Simulation summary

| crystal | space group | case | functional | remark | result |
|---|---|---|---|---|---|
| CaMg2LaAg4 | R-3m, no. 166 | neutral Ag antisite on the Ca site, 32-site supercell | r2SCAN meta-GGA | - | DOS within ~0.4 eV of E_F 0.513 states/eV per atom |
| In7As5Sb2 | C2/m, no. 12 | Sn-on-Sb substitution, substituted fraction x = 1/4 | MACE-MPA-0 (machine-learned potential) | - | substitution energy 0.11 eV |
| Ba3WO5Cl2 | P2_1/m, no. 11 | neutral Cu interstitial, 44-site supercell | LDA+U | - | net magnetic moment of the simulation cell (spin only) 1 μ_B; maximum local spin moment 0.541 μ_B |
| SrCa2Mg2Ga2 | R-3m, no. 166 | (11-20) facet, thickness t = 7.3 Å | r2SCAN+SOC | doubtful: it includes the strain energy of another functional's geometry | surface formation energy 0.77 J/m2 |
| ZrPt6Zn5 | C2/m, no. 12 | neutral Zn vacancy (site 1 of 3), relative to the pure elements, supercell of 36 atoms | HSE06 hybrid DFT | doubtful: it includes the strain energy of another functional's geometry | ΔE_f 1.57 eV |
| Ba2Ag2AsSb | P-6m2 | (11-20) surface, 4.7 Å film | HSE06 hybrid DFT | - | electron affinity χ 2.44 eV |
| Ti4MoC4N | R-3m, no. 166 | Ru-on-Mo substitution, substituted fraction x = 1/4 | HSE06 hybrid DFT | doubtful: the cell isn't fully relaxed | substitution energy 1.39 eV |
| SrMnNiGe2 | I-4m2, no. 119 | (100) facet, thickness t = 8.3 Å | DFT (PBEsol) | - | DOS within ~0.2 eV of E_F 0.567 states/eV per atom; electron spin polarization in an energy window around E_F -1.62 %; maximum local spin moment 3.274 μ_B |
| Mn3GaC | R-3m, no. 166 | Si-on-Ga substitution, substituted fraction x = 1/7 | PET-OMat-S (machine-learned potential) | - | substitution energy -0.11 eV |
| Ga3P2As | P3m1, no. 156 | Ge-on-Ga substitution (site 4 of 6), substituted fraction x = 1/18 | TASK | doubtful | net magnetic moment of the simulation cell (spin only) 0.253 μ_B; maximum local spin moment 0.045 μ_B |
| MgIrZn | Imma | Au substituting for Ir, 12.5% Au | r2SCAN meta-GGA | - | a-axis length 4.931 angstrom; b-axis length 5.530 angstrom; c 6.964 angstrom; ⟨d_NN⟩ (dopant site, 12-fold coordination) 2.836 angstrom; relative variation of the volume per atom 1.200 % |
| YCu2BiO2Se2 | P4mm, no. 99 | La-on-Y substitution, substituted fraction x = 1/4 | DFT-LDA | doubtful: it includes the strain energy of another functional's geometry | substitution energy 0.15 eV |